First-principles data

| formula | system | theory | remark | result |
|---|---|---|---|---|
| Si-doped Σ3 (111)[1-10] symmetric tilt grain boundary of fcc Ir | 0.77 nm² per solute atom | DFT-PBEsol | only its sign in r2SCAN was checked against measurements | Rice-Wang change in the work of separation per solute atom (negative if embrittling) (solute at its most stable site on either fracture surface) -0.70 eV |
| Mg segregated at the Σ5 (310)[001] symmetric tilt grain boundary in fcc Cu | 0.81 nm² per solute atom | RPBE | only its sign in r2SCAN was checked against measurements | Rice-Wang change in the work of separation per solute atom (negative if embrittling) (solute at its most stable site on either fracture surface) 0.25 eV |
| Si atom at the Cu/Ta2N coincidence interface with Cu(111) parallel to Ta-terminated trigonal Ta2N(0001) | areal solute density 1/0.72 nm⁻², commensurate 13:9 surface cells, θ = 13.9°, ε(Ta2N) = -1.2%, -1.2% | DFT-PBEsol | the same calculation in r2SCAN missed its lab check; an idealized interface, with no sites tried inside the Ta2N; the conductor would break within itself first | Rice-Wang change in the work of separation per solute atom (negative if embrittling) (solute on the Ta2N fracture surface) 0.17 eV |
| Zr substituting for Al at the Σ5 (310)[001] symmetric tilt grain boundary in CsCl-type NiAl | one solute atom per 0.78 nm² | DFT-PBEsol | not checked against measurements | Rice-Wang change in the work of separation per solute atom (negative if embrittling) (solute at its most stable site on either fracture surface) 0.04 eV |
| Re at the Σ13 (510)[001] symmetric tilt grain boundary in bcc Mo | 0.76 nm² per solute atom | DFT-PBEsol | only its sign in r2SCAN was checked against measurements | Rice-Wang change in the work of separation per solute atom (negative if embrittling) (solute left where the cleavage finds it) 0.21 eV |
| interfacial In in the Cu(111)/SiO2(0001) coincidence interface (crystalline SiO2, α-quartz structure, O-terminated) | areal solute density 1/0.66 nm⁻², commensurate 4:1 surface cells, θ = 0°, ε(SiO2) = 2.8%, 2.8% | RPBE | the same calculation in r2SCAN missed its lab check; an idealized interface, with no sites tried inside the SiO2; the conductor would break within itself first; the bare oxygen-rich face may have a lower form | Rice-Wang change in the work of separation per solute atom (negative if embrittling) (solute on the Cu fracture surface) -0.59 eV |
| RhAl (CsCl prototype), Σ3 (111)[1-10] symmetric tilt grain boundary, W on Al site | 0.61 nm² per solute atom | DFT-PBEsol | not checked against measurements; the fracture surfaces are metastable | Rice-Wang change in the work of separation per solute atom (negative if embrittling) (solute at its most stable site on either fracture surface) -1.36 eV |
| C at the Ir(111)/TiN(001) coincidence interface | areal solute density 1/1.02 nm⁻², commensurate 16:11 surface cells, θ = 4.3°, ε(TiN) = 3.6%, 0.3% | RPBE | the same calculation in r2SCAN missed its lab check; an idealized interface, with no sites tried inside the TiN | Rice-Wang change in the work of separation per solute atom (negative if embrittling) (solute on the Ir fracture surface) -0.04 eV |
| H at the Σ9 (221)[1-10] symmetric tilt grain boundary in fcc Rh | one solute atom per 0.87 nm² | DFT-PBEsol | only its sign in r2SCAN was checked against measurements | Rice-Wang change in the work of separation per solute atom (negative if embrittling) (solute at its most stable site on either fracture surface) -0.49 eV |
| substitutional P on Al sites at the (101)[010] symmetric tilt grain boundary of θ-phase CuAl2 | 0.92 nm² per solute atom | DFT-r2SCAN | not checked against measurements; a lower structure of the clean boundary exists | Rice-Wang change in the work of separation per solute atom (negative if embrittling) (solute at its most stable site on either fracture surface) -0.68 eV; change in the work of separation per area (solute at its most stable site on either fracture surface) -0.12 J/m²; free-surface segregation energy from a substitutional site in bulk CuAl2 (negative if bound) (solute at its most stable site on either fracture surface) -0.93 eV |
| interstitial H atom at the Σ5 (310)[001] symmetric tilt boundary of L1₂ Al3Sc | 1.06 nm² per solute atom | DFT-PBEsol | not checked against measurements | Rice-Wang change in the work of separation per solute atom (negative if embrittling) (solute at its most stable site on either fracture surface) -0.31 eV |
| F_i at the CoSi2(111)/3C-SiC(111) CSL interface (both surfaces Si-terminated) | areal solute density 1/1.10 nm⁻², commensurate 9:13 surface cells, θ = 13.9°, ε(SiC) = 1.5%, 1.5% | DFT-PBEsol | the same calculation in r2SCAN missed its lab check; an idealized interface, with no sites tried inside the SiC | Rice-Wang change in the work of separation per solute atom (negative if embrittling) (solute on the CoSi2 fracture surface) -1.50 eV |
| Si at the coincidence interface of Ru(0001) with Al-terminated α-Al2O3(0001) | areal solute density 1/0.76 nm⁻², commensurate 3:1 surface cells, θ = 30°, ε(Al2O3) = -1.6%, -1.6% | DFT-r2SCAN | this method missed its lab check; an idealized interface, with no sites tried inside the Al2O3; the cell's two interfaces act on each other across the thin layer | Rice-Wang change in the work of separation per solute atom (negative if embrittling) (solute on the Ru fracture surface) -0.59 eV; change in the work of separation per area (solute on the Ru fracture surface) -0.12 J/m² |
| RuAl (CsCl prototype), Σ3 (112)[1-10] symmetric tilt grain boundary, Mo on Ru site | 0.87 nm² per solute atom | DFT-PBEsol | not checked against measurements | Rice-Wang change in the work of separation per solute atom (negative if embrittling) (solute at its most stable site on either fracture surface) -0.90 eV |
| Mo at the coincidence interface between Ru(0001) and β-Si3N4(0001) | areal solute density 1/1.58 nm⁻², commensurate 25:3 surface cells, θ = 30°, ε(Si3N4) = 2.6%, 2.6% | DFT-r2SCAN | this method missed its lab check; an idealized interface, with no sites tried inside the Si3N4; may not be fully relaxed | Rice-Wang change in the work of separation per solute atom (negative if embrittling) (solute on the Ru fracture surface) 0.09 eV; change in the work of separation per area (solute on the Ru fracture surface) 0.01 J/m² |
| silver substituted for silicon at the (110) twin boundary in MnP-structured NiSi | 0.68 nm² per solute atom | DFT-r2SCAN | not checked against measurements; the fracture surfaces are metastable | Rice-Wang change in the work of separation per solute atom (negative if embrittling) (solute at its most stable site on either fracture surface) -0.85 eV; change in the work of separation per area (solute at its most stable site on either fracture surface) -0.20 J/m²; free-surface segregation energy from a substitutional site in bulk NiSi (negative if bound) (solute at its most stable site on either fracture surface) -1.37 eV |